* decomposition of adsorbed Nb(CH3)3Cl2 to adsorbed Nb(CH3)3Cl and adsorbed Cl on silicon-terminated NbSi2(10-12) with 13.7 preadsorbed silicon atoms per square nanometer, supercell area of 1.53 nm²: harmonic transition-state theory on rev-vdW-DF2 (remark: this method missed its lab check on clean surfaces' barriers; an adsorbed state may be short-lived; a ligand has nearly left the adsorbed molecule; the layer has a lower arrangement that the search missed; the barrier may be too high, as the path starts above the reactants' lowest state; may be too fast, as any rise to the separated fragments isn't counted) log10 of the forward rate constant in s⁻¹ at 200 °C 3.4, log10 of the forward rate constant in s⁻¹ at 300 °C 4.9, log10 of the forward rate constant in s⁻¹ at 400 °C 5.9
* SiIOC(CH3)(CHC(CH3)(O))(ads) → acac(ads) + SiI(ads) on ScSi(010) with Sc/Si termination (axes c < a < b), acac: acetylacetonate: harmonic transition-state theory on RPBE//rev-vdW-DF2 (remark: close to its periodic image, so may depend on the cell's size; the path may rise further; the barrier may be far too high, as the path may not begin at the reactant's lowest pose; only an estimate, as no saddle converged; further bonds break past the saddle) log10 of the forward rate constant in s⁻¹ at 200 °C 2.9, log10 of the forward rate constant in s⁻¹ at 300 °C 4.6, log10 of the forward rate constant in s⁻¹ at 400 °C 5.8, log10 of the site-normalized backward rate constant in s⁻¹ at unit coverages, 300 °C -4.7
* Ti(CH3)2* → Ti(CH3)* + CH3* on the Si-terminated C49-TiSi2(021) surface (a < c < b): harmonic transition-state theory on r²SCAN+rVV10//rev-vdW-DF2 (remark: the same calculation in rev-vdW-DF2 missed its lab check on barriers; a bond is so stretched that an adsorbate may be little more than its pieces) log10 of the forward rate constant in s⁻¹ at 200 °C 12.4, log10 of the forward rate constant in s⁻¹ at 300 °C 12.5, log10 of the forward rate constant in s⁻¹ at 400 °C 12.5
* dissociation of adsorbed CH2C(C)CH into adsorbed CH2CC and CH on the Al-terminated (110) surface of D0₂₃ ZrAl3: harmonic transition-state theory on r²SCAN+rVV10//rev-vdW-DF2 (remark: the same calculation in rev-vdW-DF2 missed its lab check on barriers) log10 of the forward rate constant in s⁻¹ at 200 °C -2.0, log10 of the forward rate constant in s⁻¹ at 300 °C 0.8, log10 of the forward rate constant in s⁻¹ at 400 °C 2.8, log10 of the site-normalized backward rate constant in s⁻¹ at unit coverages, 300 °C 2.7
* reaction Hf(N(CH3)2)3* → Hf(N(CH3)2)2* + N(CH3)2* on Si-terminated HfSi(210) (axes b < c < a): harmonic transition-state theory on rev-vdW-DF2 (remark: this method missed its lab check on barriers; the saddle has no imaginary mode on a rigid slab) log10 of the forward rate constant in s⁻¹ at 200 °C -0.5, log10 of the forward rate constant in s⁻¹ at 300 °C 2.0, log10 of the forward rate constant in s⁻¹ at 400 °C 3.8, log10 of the site-normalized backward rate constant in s⁻¹ at unit coverages, 300 °C 7.8
* surface step Rh(PF3)* → Rh* + PF3* on the Al/Rh-terminated (110) facet of RhAl at 4.0 Al(CH3)/nm² precoverage, supercell area of 1.01 nm²: harmonic transition-state theory on r²SCAN+rVV10//rev-vdW-DF2 (remark: the same calculation in rev-vdW-DF2 missed its lab check on clean surfaces' barriers) log10 of the forward rate constant in s⁻¹ at 200 °C 2.5, log10 of the forward rate constant in s⁻¹ at 300 °C 4.4, log10 of the forward rate constant in s⁻¹ at 400 °C 5.7, log10 of the site-normalized backward rate constant in s⁻¹ at unit coverages, 300 °C 1.7
* reaction Rh(acac)(cod)* + O* → Rh(cyclo[CH2CH2CHCHCH2CHCHCH])(acac)* + OH* on Rh(100), acac: acetylacetonate, cod: 1,5-cyclooctadiene: harmonic transition-state theory on rev-vdW-DF2 (remark: this method missed its lab check on barriers) log10 of the forward rate constant in s⁻¹ at 200 °C, per site at unit coverages 0.1, log10 of the forward rate constant in s⁻¹ at 300 °C, per site at unit coverages 2.3, log10 of the forward rate constant in s⁻¹ at 400 °C, per site at unit coverages 3.9, log10 of the site-normalized backward rate constant in s⁻¹ at unit coverages, 300 °C 0.0
* Ti(CH3)Cl3* → TiCl3* + CH3* on Al3Ti(110) with Al termination and a CH3CH(CH2)CH3 precoverage of 3.6 per nm², supercell area of 1.4 nm²: harmonic transition-state theory on RPBE//rev-vdW-DF2 (remark: the barrier may be too high, as the path starts above the reactants' lowest state; the layer rearranges into a higher form than its reference, and a lower one may exist; a lower path may have been missed; DFT didn't follow the whole path; may be too fast, as any rise to the separated fragments isn't counted; the reactant is unbound in this method, so this means little) log10 of the forward rate constant in s⁻¹ at 200 °C -15.2, log10 of the forward rate constant in s⁻¹ at 300 °C -10.6, log10 of the forward rate constant in s⁻¹ at 400 °C -7.4
* the reaction Ru(CH3C(CH2)CH3)Cl(CO)3* → RuCl(CO)3* + CH3C(CH2)CH3* on Al/Ru-terminated RuAl(110): harmonic transition-state theory on RPBE//rev-vdW-DF2 (remark: a ligand is bound by another atom than usual; the barrier may be far too high, as the path may not begin at the reactant's lowest pose) log10 of the forward rate constant in s⁻¹ at 200 °C 5.6, log10 of the forward rate constant in s⁻¹ at 300 °C 7.2, log10 of the forward rate constant in s⁻¹ at 400 °C 8.4
* splitting of Hf(HF)(NH)F* into Hf(NH)F* + HF* on the mixed hafnium/nitrogen-terminated HfN(100) surface: harmonic transition-state theory on rev-vdW-DF2 (remark: this method missed its lab check on barriers; freeing the products takes more than this barrier; a reactant or product has no intact minimum) log10 of the forward rate constant in s⁻¹ at 200 °C 9.7, log10 of the forward rate constant in s⁻¹ at 300 °C 10.3, log10 of the forward rate constant in s⁻¹ at 400 °C 10.6
* CH3CH2OH* dissociation to CH3CH2O* + H* on I/Mo(110) with 5.3 I atoms/nm², supercell area of 1.12 nm²: harmonic transition-state theory on optB88-vdW//rev-vdW-DF2 (remark: the same calculation in rev-vdW-DF2 missed its lab check on clean surfaces' barriers; the layer rearranges into a higher form than its reference, and a lower one may exist) log10 of the forward rate constant in s⁻¹ at 200 °C 8.9, log10 of the forward rate constant in s⁻¹ at 300 °C 9.6, log10 of the forward rate constant in s⁻¹ at 400 °C 10.1, log10 of the site-normalized backward rate constant in s⁻¹ at unit coverages, 300 °C 1.4
* HCHO* dissociation to CH2* + O* on Cl/Ru(0001) with 5.9 Cl atoms/nm², supercell area of 1.02 nm²: harmonic transition-state theory on r²SCAN+rVV10//rev-vdW-DF2 (remark: the same calculation in rev-vdW-DF2 missed its lab check on clean surfaces' barriers) log10 of the forward rate constant in s⁻¹ at 200 °C 3.9, log10 of the forward rate constant in s⁻¹ at 300 °C 5.5, log10 of the forward rate constant in s⁻¹ at 400 °C 6.7, log10 of the site-normalized backward rate constant in s⁻¹ at unit coverages, 300 °C -4.3
* ring-opening reaction of cyclo[C(CH3)(O)CHCHCHCH]* to adsorbed CH3C(O)CHCHCHCH over Pt(111): harmonic transition-state theory on optB88-vdW//rev-vdW-DF2 (remark: the same calculation in rev-vdW-DF2 missed its lab check on barriers) log10 of the forward rate constant in s⁻¹ at 200 °C 5.5, log10 of the forward rate constant in s⁻¹ at 300 °C 6.9, log10 of the forward rate constant in s⁻¹ at 400 °C 8.0, base-10 logarithm of the reverse reaction rate constant in s⁻¹ at 300 °C 2.0
* CH3CH(CH3)NH2(ads) → CH3CH(CH3)NH(ads) + H(ads) on NiSi(010) (Ni/Si termination, b < a < c): harmonic transition-state theory on r²SCAN+rVV10//rev-vdW-DF2 (remark: the same calculation in rev-vdW-DF2 missed its lab check on barriers) log10 of the forward rate constant in s⁻¹ at 200 °C 7.2, log10 of the forward rate constant in s⁻¹ at 300 °C 8.2, log10 of the forward rate constant in s⁻¹ at 400 °C 8.9, log10 of the site-normalized backward rate constant in s⁻¹ at unit coverages, 300 °C 4.0, log10 γ at 300 °C, γ = reaction probability per gas-surface collision 0.0
* Ir(hfac)(CO)2* → Ir(hfac)(CO)* + CO* step on an iridium(111) surface precovered with 5.0 oxygen atoms per nm², 1.61 nm² cell, hfac: hexafluoroacetylacetonate: harmonic transition-state theory on r²SCAN+rVV10//rev-vdW-DF2 (remark: the same calculation in rev-vdW-DF2 missed its lab check on clean surfaces' barriers; may be too fast, as any rise to the separated fragments isn't counted) log10 of the forward rate constant in s⁻¹ at 200 °C 7.6, log10 of the forward rate constant in s⁻¹ at 300 °C 8.5, log10 of the forward rate constant in s⁻¹ at 400 °C 9.2, log10 of the reactive sticking coefficient at 300 °C, neglecting site blocking by the layer 0.0
* MoF5* → MoF4* + F* step on Si-terminated Mo3Si(110) at a CH3 precoverage of 5.9 nm⁻², supercell area of 1.35 nm²: harmonic transition-state theory on optB88-vdW//rev-vdW-DF2 (remark: the same calculation in rev-vdW-DF2 missed its lab check on clean surfaces' barriers; the layer rearranges into a higher form than its reference, and a lower one may exist; the surface itself rearranges; may be too fast, as any rise to the separated fragments isn't counted; further bonds break past the saddle) log10 of the forward rate constant in s⁻¹ at 200 °C 9.3, log10 of the forward rate constant in s⁻¹ at 300 °C 10.0, log10 of the forward rate constant in s⁻¹ at 400 °C 10.4
* HN(CH3)2* → N(CH3)2* + H* on the Al-terminated Ni2Al3(10-11) surface: harmonic transition-state theory on rev-vdW-DF2 (remark: this method missed its lab check on barriers) log10 of the forward rate constant in s⁻¹ at 200 °C 7.3, log10 of the forward rate constant in s⁻¹ at 300 °C 8.4, log10 of the forward rate constant in s⁻¹ at 400 °C 9.2, log10 of the site-normalized backward rate constant in s⁻¹ at unit coverages, 300 °C 1.7, log10 γ at 300 °C, γ = reaction probability per gas-surface collision 0.0
* reaction Mo(PF3)* → Mo* + PF3* on Mo/N-terminated β-Mo2N(001): harmonic transition-state theory on r²SCAN+rVV10//rev-vdW-DF2 (remark: the same calculation in rev-vdW-DF2 missed its lab check on barriers; further bonds break past the saddle) log10 of the forward rate constant in s⁻¹ at 200 °C 9.0, log10 of the forward rate constant in s⁻¹ at 300 °C 9.8, log10 of the forward rate constant in s⁻¹ at 400 °C 10.4, log10 of the site-normalized backward rate constant in s⁻¹ at unit coverages, 300 °C 13.1
* reaction Al(Me-amd)I2* → Al(Me-amd)I* + I* on Al-terminated NiAl(100), Me-amd: N,N'-dimethylacetamidinate: harmonic transition-state theory on rev-vdW-DF2 (remark: this method missed its lab check on barriers; a bond is so stretched that an adsorbate may be little more than its pieces; close to its periodic image, so may depend on the cell's size; no saddle was found on the path) log10 of the forward rate constant in s⁻¹ at 200 °C 11.0, log10 of the forward rate constant in s⁻¹ at 300 °C 11.4, log10 of the forward rate constant in s⁻¹ at 400 °C 11.7
* SiI2OH* → SiIOH* + I* on the Si-terminated Mo5Si3(110) surface: harmonic transition-state theory on RPBE//rev-vdW-DF2 log10 of the forward rate constant in s⁻¹ at 200 °C 8.9, log10 of the forward rate constant in s⁻¹ at 300 °C 9.5, log10 of the forward rate constant in s⁻¹ at 400 °C 9.9, log10 of the site-normalized backward rate constant in s⁻¹ at unit coverages, 300 °C 1.0
* the reaction Si3H8* → SiH3SiHSiH3* + H* on Si-terminated MnP-type RhSi(011) (axes b < a < c) precovered with 4.4 PF3 per nm², 1.58 nm² cell: harmonic transition-state theory on RPBE//rev-vdW-DF2 (remark: it may split as it lands; the reactant is unbound in this method, so this means little) log10 of the forward rate constant in s⁻¹ at 200 °C -7.5, log10 of the forward rate constant in s⁻¹ at 300 °C -4.4, log10 of the forward rate constant in s⁻¹ at 400 °C -2.2
* H-transfer step from adsorbed CH3CH2I to the Co(0001) surface, CH3CH2I* → CH2CH2I* + H*: harmonic transition-state theory on rev-vdW-DF2 (remark: this method missed its lab check on barriers; the path may rise further; only an estimate, as no saddle converged; a reactant or product has no intact minimum; further bonds break past the saddle) log10 of the forward rate constant in s⁻¹ at 200 °C 9.7, log10 of the forward rate constant in s⁻¹ at 300 °C 10.1, log10 of the forward rate constant in s⁻¹ at 400 °C 10.4, log10 γ at 300 °C, γ = reaction probability per gas-surface collision 0.0
* fragmentation of adsorbed MoOCl4 into adsorbed MoCl4 and one oxygen adatom on the Si-terminated (112) face of tetragonal MoSi2 with silicon predeposited at an areal density of 16.9 atoms/nm², supercell area of 1.24 nm²: harmonic transition-state theory on optB88-vdW//rev-vdW-DF2 (remark: the same calculation in rev-vdW-DF2 missed its lab check on clean surfaces' barriers; the surface itself rearranges; the layer rearranges into a lower form than its reference; the layer has a lower arrangement that the search missed; counts from the reactant's rearranged layer; only an estimate, as no saddle converged) log10 of the forward rate constant in s⁻¹ at 200 °C 10.3, log10 of the forward rate constant in s⁻¹ at 300 °C 10.7, log10 of the forward rate constant in s⁻¹ at 400 °C 11.0, log10 of the site-normalized backward rate constant in s⁻¹ at unit coverages, 300 °C -2.7
* reaction NH3* + F* → NH2* + HF* on the Si/Ti-terminated Ti5Si3(0001) surface: harmonic transition-state theory on RPBE//rev-vdW-DF2 (remark: the program warned about an electronic state) log10 of the forward rate constant in s⁻¹ at 200 °C, per site at unit coverages -7.9, log10 of the forward rate constant in s⁻¹ at 300 °C, per site at unit coverages -4.1, log10 of the forward rate constant in s⁻¹ at 400 °C, per site at unit coverages -1.4, log10 of the site-normalized backward rate constant in s⁻¹ at unit coverages, 300 °C 9.5
* reaction HI* → H* + I* on Al/Cu-terminated η2-CuAl(001) (axes b < c < a): harmonic transition-state theory on optB88-vdW//rev-vdW-DF2 (remark: the same calculation in rev-vdW-DF2 missed its lab check on barriers; the saddle is mainly another motion than the bond's breaking) log10 of the forward rate constant in s⁻¹ at 200 °C 11.9, log10 of the forward rate constant in s⁻¹ at 300 °C 12.0, log10 of the forward rate constant in s⁻¹ at 400 °C 12.1, log10 of the site-normalized backward rate constant in s⁻¹ at unit coverages, 300 °C -3.5, log10 γ at 300 °C, γ = reaction probability per gas-surface collision -0.1
* reaction Ta((CH3)3CN)(N(CH3)2)(NH2)* → Ta((CH3)3CN)(HN(CH3)2)(NH)* on N-terminated ε-TaN(10-11): harmonic transition-state theory on rev-vdW-DF2 (remark: this method missed its lab check on barriers) log10 of the forward rate constant in s⁻¹ at 200 °C -0.9, log10 of the forward rate constant in s⁻¹ at 300 °C 1.5, log10 of the forward rate constant in s⁻¹ at 400 °C 3.2, base-10 logarithm of the reverse reaction rate constant in s⁻¹ at 300 °C 2.2
* dissociation of adsorbed SiH2Cl2 into adsorbed SiH2Cl and adsorbed Cl on the Si-terminated (111) surface of CoSi2 precovered with 3.4 ethylcyclopentadienyl (EtCp) per nm², supercell area of 1.49 nm²: harmonic transition-state theory on RPBE//rev-vdW-DF2 (remark: the layer has a lower arrangement that the search missed; only an estimate, as no saddle converged; the reactant is unbound in this method, so this means little) log10 of the forward rate constant in s⁻¹ at 200 °C -14.4, log10 of the forward rate constant in s⁻¹ at 300 °C -9.6, log10 of the forward rate constant in s⁻¹ at 400 °C -6.2
* decomposition of adsorbed SiHCl3 to adsorbed SiCl3 and adsorbed H on silicon-terminated TaSi2(10-12) with 11.8 preadsorbed silicon atoms per square nanometer, supercell area of 1.53 nm²: harmonic transition-state theory on r²SCAN+rVV10//rev-vdW-DF2 (remark: the same calculation in rev-vdW-DF2 missed its lab check on clean surfaces' barriers; may be too fast, as any rise to the separated fragments isn't counted) log10 of the forward rate constant in s⁻¹ at 200 °C 4.6, log10 of the forward rate constant in s⁻¹ at 300 °C 5.8, log10 of the forward rate constant in s⁻¹ at 400 °C 6.7, log10 γ at 300 °C, γ = reaction probability per gas-surface collision -6.1
* SiHCl3* → SiHCl2* + Cl* on the Ni-terminated (100) surface of δ-Ni2Si (b < a < c setting) with 5.7 CO/nm² preadsorbed, supercell area of 1.05 nm²: harmonic transition-state theory on RPBE//rev-vdW-DF2 (remark: the layer rearranges into a higher form than its reference, and a lower one may exist; it may split as it lands; the saddle has no imaginary mode on a rigid slab; the barrier may be too low, as DFT didn't follow the whole path; the reactant is unbound in this method, so this means little) log10 of the forward rate constant in s⁻¹ at 200 °C 5.2, log10 of the forward rate constant in s⁻¹ at 300 °C 6.4, log10 of the forward rate constant in s⁻¹ at 400 °C 7.3
* the reaction AlH(N(CH3)2)* → AlH* + N(CH3)2* on Al/Cu-terminated θ-CuAl2(101): harmonic transition-state theory on r²SCAN+rVV10//rev-vdW-DF2 (remark: the same calculation in rev-vdW-DF2 missed its lab check on barriers) log10 of the forward rate constant in s⁻¹ at 200 °C 3.7, log10 of the forward rate constant in s⁻¹ at 300 °C 5.4, log10 of the forward rate constant in s⁻¹ at 400 °C 6.5, log10 of the site-normalized backward rate constant in s⁻¹ at unit coverages, 300 °C 5.8
* reaction H2* → 2 H* on Al-terminated Al3Ta(110) precovered with 21.5 H per nm², supercell area of 1.4 nm²: harmonic transition-state theory on optB88-vdW//rev-vdW-DF2 (remark: the same calculation in rev-vdW-DF2 missed its lab check on clean surfaces' barriers; the barrier may be too high, as the path starts above the reactants' lowest state; the layer rearranges into a higher form than its reference, and a lower one may exist; the layer is metastable) log10 of the forward rate constant in s⁻¹ at 200 °C -3.6, log10 of the forward rate constant in s⁻¹ at 300 °C -1.2, log10 of the forward rate constant in s⁻¹ at 400 °C 0.5, log10 of the reactive sticking coefficient at 300 °C, neglecting site blocking by the layer -13.1
* the reaction H2* + Cl* → HCl* + H* on Al/Ir-terminated IrAl(110) precovered with 7.8 Cl per nm², 1.02 nm² cell: harmonic transition-state theory on r²SCAN+rVV10//rev-vdW-DF2 (remark: the same calculation in rev-vdW-DF2 missed its lab check on clean surfaces' barriers; the layer rearranges into a higher form than its reference, and a lower one may exist) log10 of the forward rate constant in s⁻¹ at 200 °C, per site at unit coverages 0.1, log10 of the forward rate constant in s⁻¹ at 300 °C, per site at unit coverages 1.6, log10 of the forward rate constant in s⁻¹ at 400 °C, per site at unit coverages 2.7, log10 of the site-normalized backward rate constant in s⁻¹ at unit coverages, 300 °C -2.2